Computed values

We ran DFT (r2SCAN) on a Zn atom (bonded to 4 O at 1.90 to 2.04 Å) in amorphous In-Zn mixed oxide with a molar In-to-Zn ratio of 1:2 (quenched, defect-free, sample ID 4) (remark: such values missed their lab check; a learned potential made the glass; the sign means little, as η is near 1) and found that its electric quadrupole interaction constant C_Q(⁶⁷Zn) is -12.4 MHz and its EFG asymmetry parameter η is 0.98.

We ran HSE06 on r²SCAN geometries on an O atom (bonded to 2 In and 2 Zn; to 2 In, 1 Ga and 1 Zn without the defect; 2.41 Å from the defect) at an O vacancy (charge 0; the missing O was bonded to 1 In and 3 Zn; nearest metals Zn at 1.5 Å, In at 1.9 Å, Zn at 2.3 Å, Zn at 2.5 Å and Zn at 3.7 Å) in a-InGaZnO (In:Ga:Zn = 2:1:2) (remark: such values missed their lab check; a learned potential made the glass) and found that its ¹⁷O C_Q is 4.61 MHz.

When a Si atom (bonded to 3 H and N) of intact adsorbed SiH3(NEt2) on non-crystalline HfO2 carrying 6.7 OH per nm² of surface (adsorbate coverage of 0.84 per nm²) is calculated with HSE06 ΔSCF on r²SCAN+rVV10 geometries (remark: its lab check passed, but had no case like this; one small patch, and a learned potential made the glass), the Si 2p3/2 core ionization energy (relative to the vacuum level of the surface with no adsorbate, calibrated using one experimental peak) is 105.77 eV.

When interstitial N in monoclinic ZrO2 [P21/c] (net spin 1 μB at charge +4 and 0 μB at charge +3, in a metastable form at charge +3) is calculated with hybrid DFT (HSE06) (remark: one charge is never the lowest (negative U); from an extrapolated curve; such values missed their lab check), the reorganisation energy λ for q = +4, starting at the q = +3 equilibrium geometry is 1.64 eV and the Huang–Rhys factor in charge state +4, starting from the geometry of charge state +3 is 32.

We ran DFT (r2SCAN) on polar orthorhombic (Pca21) HfO2 with Y on 12.5% of the cation sites, Ge on 6.25% of the cation sites and compensating vacancies on 3.12% of the O sites (stress-free, one quasi-random Hf26Y4Ge2O62 cell, single domain, axis 1 the long one and 3 along the polarization as counted from fluorite) (remark: not checked against measurements; functionals disagree widely) and found that its 33 component of the piezoelectric strain tensor d is -1.5 pm/V and its effective thin-film piezoelectric constant d33,f, clamped in plane, along c is -2.60 pm/V.

When an O atom (bonded to 3 Ga; 3.16 Å from the defect) at interstitial H (charge +1; as a hydroxyl; nearest metals Ga at 2.5 Å, Ga at 2.5 Å, Ga at 2.6 Å, Ga at 2.8 Å and Ga at 2.8 Å) in non-crystalline Ga2O3 is calculated with HSE06 on r²SCAN geometries (remark: such values missed their lab check; a learned potential made the glass), the ¹⁷O C_Q is 5.15 MHz.

When antimony diffusing by the vacancy mechanism in dititanium nitride [#136] (substitutional on the Ti site, paired with V_Ti) is calculated with PBEsol on r²SCAN geometries (remark: not checked against measurements; may not be converged with the cell's size; the host rearranges differently round the pair and the lone vacancy), the solute–vacancy binding energy (positive = attractive) is 2.28 eV.

We ran DFT (r2SCAN) on a free-standing 2 nm thick (101) film of Al3Zr [I4/mmm] (D023 structure, 41 atomic layers, both faces Al-terminated and cut 0.49 Å above the next Al layer, 300 K, current along [010], by projection on atomic spheres) and found that its relative contribution of atomic layer 19 from the top (aluminum) to the ballistic conductance is 0.6 %, its relative contribution of atomic layer 20 from the top (zirconium) to the ballistic conductance is 6.4 % and its relative contribution of atomic layer 21 from the top (aluminum) to the ballistic conductance is 0.6 %.

When the reaction Pt(CH3)3(Cp)* → Pt(CH2)(CH3)2(Cp)* + H* on Si-terminated PtSi(011) (axes b < a < c) precovered with 3.8 CH3 per nm² (supercell area of 1.58 nm²) is calculated with rev-vdW-DF2 (remark: this method missed its lab check on clean surfaces' barriers; it binds differently on the clean surface), the change in apparent activation energy relative to the clean surface, both measured from the gas phase is 0.22 eV.

When a surface Ir atom (bonded to 9 Ir, and to C of the adsorbate; 0.2 Å above the adsorbate-free surface's top heavy atom; one of 2 alike) beside reacted GaEt3 (split into C2H5Ga (on Ir) and 2 × C2H5 (on Ir)) on Ir(111) (clean surface) (adsorbate coverage of 0.98 per nm²) is calculated with PBEsol ΔSCF on r²SCAN+rVV10 geometries (remark: its lab check passed, but had no case like this; other products may be lower), the Ir 4f7/2 core-level binding energy relative to EF (calibrated against one experimental peak) is 60.47 eV and the Ir 4f7/2 CLS relative to the substrate component is -0.34 eV.

When the conversion of adsorbed HCOOH to adsorbed HCOO plus adsorbed hydrogen on Ru(0001) covered beforehand by 1.3 COD per nm² (1.59 nm² cell, cod: 1,5-cyclooctadiene) is calculated with harmonic transition-state theory on optB88-vdW//rev-vdW-DF2 (remark: the same calculation in rev-vdW-DF2 missed its lab check on clean surfaces' barriers; any barrier to entering the layer is left out), the decadic logarithm of the reactive sticking coefficient at 300 °C in the absence of blocking by the layer is 0.0.

We ran DFT (r2SCAN) on the 90 O atoms in amorphous Ga-Zn mixed oxide with a molar Ga-to-Zn ratio of 1:1 (quenched, defect-free, sample ID 5) (remark: not checked against measurements; a learned potential made the glass) and found that its mean initial-state 1s binding energy of the 35 O atoms bound to 2 Ga and 1 Zn minus that of all O atoms is -0.03 eV, its mean initial-state 1s binding energy of the 9 O atoms bound to 2 Ga and 2 Zn minus that of all O atoms is 0.31 eV, its mean initial-state 1s binding energy of the 6 O atoms bound to 3 Ga minus that of all O atoms is 0.46 eV, its mean initial-state 1s binding energy of the 21 O atoms bound to 1 Ga and 2 Zn minus that of all O atoms is -0.29 eV and its mean initial-state 1s binding energy of the 15 O atoms bound to 1 Ga and 3 Zn minus that of all O atoms is 0.06 eV.